First-principles data

crystal & symmetry & system & functional & energy relative to the unstrained structure [meV atom⁻¹] & uniaxial stress σ (positive in tension) [GPa] \\
\hline
triclinic AlInGa2S4Se2 & P1 & +0.8% uniaxial strain along [010] & PBEsol & 0.195 & 0.340 \\